DFT results

[r2SCAN ΔSCF on r2SCAN+rVV10 geometries] α-cristobalite SiO2(101) with 4.9 Q³ silanols/nm², surface O atom (bonded to Si, and to S of the adsorbate; 1.2 Å below the adsorbate-free surface's top heavy atom) beside adsorbed atomic S, adsorption density 0.61 nm⁻² (remark: its lab check passed, but had no case like this; at best metastable, as a reacted form is lower; a bond of the surface opens): core-level O 1s binding energy (from the vacuum level of the adsorbate-free surface, calibrated to one measured line) = 538.10 eV, core-level O 1s binding-energy shift (relative to the substrate's own line) = 0.13 eV, initial-state part of the O 1s shift (relative to the substrate's own line) = 0.50 eV, final-state (screening) part of the O 1s shift (relative to the substrate's own line) = -0.37 eV